compound; symmetry; system; functional; volume per atom [Å³/atom]
InGaAs2; No. 156; (11-20)-plane biaxial strain: +1.5%; GGA-PBEsol; 26.0